Calculated properties

a-InGaZnO (In:Ga:Zn = 1:3:6), O atom (bonded to 3 Zn at 1.86 to 1.89 Å), defect-free, quenched sample 7 / HSE06 on r2SCAN geometries (remark: such values missed their lab check; a learned potential made the glass) / C_Q (e²qQ/h) of ¹⁷O 4.54 MHz
MoO₂Br* → MoO₂* + Br* on the Mo/Si-terminated (110) surface of tetragonal MoSi₂ / r2SCAN+rVV10//rev-vdW-DF2 (remark: the same calculation in rev-vdW-DF2 missed its lab check; no saddle, and the path may rise further) / E_a along the proposed path (from the adsorbed reactant) 0.18 eV
Cl-terminated Si₀.₅Ge₀.₅(100)-(2×1) with one Cl per dimer atom, etch step (*Ge)SiCl3 + *Ge-Cl → *Ge + *Ge + SiCl4(g) (SiCl4 leaving, with a neighbour's Cl; once the site has reacted with 2 Cl2), at the Si that starts bonded to Cl at 2.07, Cl at 2.07, Cl at 2.08, Cl at 2.68 and Ge at 2.55 Å, whose 2.55 Å bond breaks, 1.22 nm² cell / transition-state theory on rev-vdW-DF2//r2SCAN+rVV10 (remark: r2SCAN+rVV10 missed its lab check on barriers; includes the strain of a crowded layer; one random arrangement of the alloy) / barrier-crossing rate constant at 25 °C, expressed as log10(k/s⁻¹) 9.8 / barrier-crossing rate constant at 250 °C, expressed as log10(k/s⁻¹) 11.1 / barrier-crossing rate constant at 600 °C, expressed as log10(k/s⁻¹) 11.8
MgO [Fm-3m], Sc on Mg's site next to Sc on Mg's site, charge +1, spin 1/2, about D2h symmetry, nucleus: O with 6 Mg at 2.06 to 2.11 Å, 4.73 Å from the atom with the most spin, mean of 4 alike / DFT-HSE06 / ¹⁷O principal hyperfine coupling constant (smallest in magnitude) -0.43 MHz / intermediate-magnitude principal value of the ¹⁷O hyperfine tensor -0.45 MHz / oxygen-17 hyperfine interaction tensor eigenvalue farthest from zero -0.70 MHz / core correction A_1c to the ¹⁷O Fermi-contact hyperfine coupling 0.01 MHz
N on O's site with added H near the interface of amorphous Al2O3 on amorphous InGa3Zn2O8, 0.2 Å into the amorphous InGa3Zn2O8 from interface 1 / DFT-r2SCAN (remark: one site in one model; a metastable level in HSE06; the glass itself may hold the carrier; the passivant doesn't stay bonded at the defect; a nearby site is lower; a lower state of another sort isn't counted; includes a wider rearrangement of the stack; an unsure charge correction; its depth differs with its charge; the same calculation in HSE06 missed its lab check) / +4/+3 CTL referenced to the VBM of amorphous InGa₃Zn₂O₈ 1.03 eV
bare wurtzite ZnO(10-10), surface Zn atom (bonded to 3 O, and to N of the adsorbate; 0.1 Å below the adsorbate-free surface's top heavy atom; one of 2 alike) beside the adsorbed product of the step Sn(NMe2)4 → Sn(NMe2)3* + NMe2*, coverage 0.75 per nm² / r2SCAN ΔSCF on r2SCAN+rVV10 geometries (remark: its lab check passed, but had no case like this; its calibration, in a metal, may not carry over; the product may have lower forms) / Zn 2p3/2 binding energy (referenced to the vacuum level of the adsorbate-free surface, calibrated to one measured line) 1026.67 eV
hydroxylated anatase TiO₂(001) with 4.7×10¹⁴ cm⁻² terminal OH groups, reaction O-H* + O-Ti(OtBu)3* → (O)2Ti(OtBu)2* + tBuOH (later ligand exchange; following O-H* + Ti(OtBu)4 → O-Ti(OtBu)3* + tBuOH; the grafted Ti is bonded to one O and one OH of the surface), 1.28 nm² cell / HSE06-D3(BJ)//r2SCAN+rVV10 (remark: r2SCAN+rVV10 missed its lab check on barriers; the path ends above the lowest product, and the step's own rise may be far lower) / energetic span δE, max(E_j − E_i) with state j after state i, desorption included 1.55 eV
the gas-phase dissociative ionization e⁻ + TaCl3(NMe2) → TaCl2(NMe2)⁺ + Cl + 2 e⁻ / CCSD(T)//ωB97X-D3(BJ) (remark: not checked against measurements) / 0 K thermochemical threshold energy 10.99 eV
otherwise adsorbate-free GaP(001) in the 2×4 mixed-dimer structure, reaction Cl* → Cl(g) (desorption of a radical) at a surface Ga atom, a neighbouring P bears nothing, 2.36 nm² cell / RPBE//r2SCAN+rVV10 (remark: not checked against measurements) / E_des 2.51 eV
ZrC [#225], in shear on (110) along [1-10], other stresses relaxed / DFT-r2SCAN (remark: this method missed its lab check; in r2SCAN an instability sets in before the peak) / ideal shear strength τ_max (first peak of true stress vs. strain) 29.6 GPa / ratio of ideal shear strength to shear modulus 0.164
the aqueous cleavage of the Al-N bond of Al(OH)2(H2O)-NHAl(OH)2(H2O) (a cluster model of AlN) by NH2OH (by its O), 3 further explicit waters, etchant at 1 mol/L, a path on which the metal first binds the new group / ωB97M-V/SMD//B3LYP-D4 (remark: this method missed its lab check; includes the metal's uptake of water; the metal may hold too few waters; forms with a further bridge, which can be much lower, were left out) / relative electronic energy of TS1 (Al–O bond forming, separated reactants = 0) -66.8 kJ/mol / electronic energy of the post-reactive complex measured from the reactants at infinite separation -144.9 kJ/mol
heavily cadmium-doped 3C-SiC (F-43m, doping concentration 1.5×10²¹ cm⁻³, 3.12% C-site substitution), periodic array of neutral dopants, at the undoped r2SCAN lattice, no spin-orbit coupling / HSE06 on r2SCAN geometries (remark: not checked against measurements) / calculated band gap E_g of the undoped host 2.223 eV / calculated shift in bandgap energy from the undoped to the doped crystal (host-like band edges) 0.364 eV
beta-Ga₂O₃, vanadium substituting for Ga, octahedral Ga site, charge +2, no free-carrier scattering, 1e20 defects/cm³ / r2SCAN + T-matrix and Boltzmann transport (remark: this method missed its lab check on dopants that give free carriers; the defect's scattering is probably a little low; the change in the bonds probably reaches beyond the atoms calculated; the longest shear waves are probably too slow) / average rate of phonon scattering by defects at 1 THz 0.85 ns⁻¹
Si [#227], potassium interstitial at the 90° Shockley partial, Burgers vector 1/6⟨112⟩, line along ⟨110⟩, glide plane (111), core structure: glide set, with the single-period reconstruction, one defect per 15.4 Å of line / dielectric-dependent r2SCAN hybrid on r2SCAN geometries (remark: the same calculation in r2SCAN missed its lab check; the clean core has a lower form, which was corrected for) / binding energy to the dislocation in charge state +1 (positive = attractive) 2.93 eV
a-SiO₂ with 4.1 surface OH sites per nm², band of the symmetric Si-O stretch of O bonded to two Si (mixed with the motion of the slab's own bonds; rock of CH2 bonded to C and Si; one mode per cell) at the reacting site before the step O-H* + O-Si(nPr)Cl2* → (O)2Si(nPr)Cl* + HCl (earlier: Si(nPr)Cl3 binds at O-H and loses Cl as HCl), 1.5 nm² cell / rev-vdW-DF2 (remark: not checked against measurements; one small patch, and a learned potential made the glass; less sure, as it couples to atoms that were held) / IR intensity per cell from the dynamic dipole normal to the surface 18 km/mol
β-Si₃N₄(0001) surface terminated with 6.0 NH₂ and 6.0 NH per nm², gain peak (mostly the Mo-N stretch of N bonded to C and Mo) in the infrared difference spectrum (after less before, reacting groups only, field normal to the surface, 20 cm-1 line width) of the step N-H* + Mo(NtBu)2(NMe2)2 → N-Mo(NtBu)2(NMe2)* + HNMe2, 1.5 nm² cell / r2SCAN+rVV10 (remark: such values missed their lab check in r2SCAN+rVV10; the product may have lower forms) / harmonic vibrational frequency 1106 cm-1
RhCl(CO) + PH₃ → RhH(PH₂)Cl(CO) (gas phase, oxidative addition) / transition-state theory with Eckart tunneling on r2SCAN-D4//ωB97X-D3(BJ) (remark: the same calculation in ωB97M-V missed its lab check on rates; in ωB97M-V at 300 °C it's limited by collisions, so only an upper bound; needs a change of spin, so may be far slower; another path, which needs no crossing of spins, may set the rate; overstated, as the saddle lies below the reactants; may be far slower at low pressure) / singlet-channel log₁₀[k_∞(100 °C)/(cm³ molecule⁻¹ s⁻¹)] -9.4 / singlet-channel log₁₀[k_∞(200 °C)/(cm³ molecule⁻¹ s⁻¹)] -9.3 / singlet-channel log₁₀[k_∞(300 °C)/(cm³ molecule⁻¹ s⁻¹)] -9.3 / singlet-channel log₁₀[k_∞(400 °C)/(cm³ molecule⁻¹ s⁻¹)] -9.3
the reaction Rh(cod)(Cp)* → Rh(cod)* + (Cp)* on Rh(100), cod: 1,5-cyclooctadiene / r2SCAN+rVV10//rev-vdW-DF2 (remark: this method puts whole depositions too far uphill) / surface reaction energy ΔE, each adsorbate in its own cell -2.69 eV
amorphous In-Zn oxide (In:Zn = 1:2), O atom (bonded to 3 In and 1 Zn; 3.41 Å from the defect) at an O vacancy (charge +2; the missing O was bonded to 2 In and 2 Zn; nearest metals Zn at 2.2 Å, Zn at 2.7 Å, In at 2.8 Å, In at 3.0 Å and Zn at 3.1 Å) / DFT-r2SCAN (remark: not checked against measurements; a learned potential made the glass; without the cell's charged background, about 0.2 eV higher per unit of positive charge; with the core hole its sign may differ) / initial-state O 1s core-level binding energy shift relative to the O average in the defect-free film 0.13 eV / change in the atom's initial-state O 1s binding energy on introducing the defect 0.14 eV
Si(NH₂)F₂-NHSiH₃ + HO₂⁻ (O-O intact) in aqueous solution, Si-N bond cleavage (silicon nitride cluster model), 3 further explicit waters, etchant at 1 mol/L, an alternative to the lowest path found, associative path / r2SCAN-D4/SMD//B3LYP-D4 (remark: this method missed its lab check; ωB97M-V's Si-N barriers are far below those from measured etch rates) / ΔG‡(25 °C, largest rise from reactants or any earlier minimum) 40.6 kJ/mol
Ge(111), with one H on each top Ge atom, etch step (*Ge)GeHF2 → *GeF + GeHF(g) (GeHF leaving), 1.25 nm² cell / HSE06-D3(BJ)//r2SCAN+rVV10 (remark: r2SCAN+rVV10 missed its lab check on barriers; the products lie above the transition state; the saddle covers only part of the step) / E_a 1.53 eV / maximum energy increase from any state to any later state along the reaction path, counting desorption 2.06 eV
an extra Ni atom in amorphous Y2O3, charge -1, Fermi level at mid-gap, mean over cells' lowest sites / DFT-r2SCAN (remark: not checked against measurements; a learned potential made the glass; charge or spin leaves the guest in some cells; the glass settled further in some cells) / solution energy referenced to bulk Ni 2.94 eV / solution energy relative to a free Ni atom -1.65 eV
amorphous In-Ga-Zn oxide (In:Ga:Zn = 1:4:1), O atom (bonded to 2 In and 1 Ga; 2.46 Å from the defect) at interstitial H (charge -1; as a hydroxyl; nearest metals Zn at 2.4 Å, Ga at 2.5 Å, Zn at 2.6 Å, Ga at 2.6 Å and In at 3.1 Å) / LAK on r2SCAN geometries (remark: such values missed their lab check; a learned potential made the glass; metals trap two of the electrons, and in HSE06 such forms are almost never as stable as charge +1; includes a lasting rearrangement of the glass) / C_Q (e²qQ/h) of ¹⁷O 4.71 MHz
insertion channel of the gas-phase SiF₂ + WBr₅ reaction leading to W(SiBrF₂)Br₄ / PBE0-D3(BJ)//ωB97X-D3(BJ) (remark: the same calculation in ωB97M-V missed its lab check on transition metals' reaction enthalpies; strong spin-orbit coupling is left out; an atom bridges the metal and another atom in the product) / Δ_rH(298 K) -166.0 kJ/mol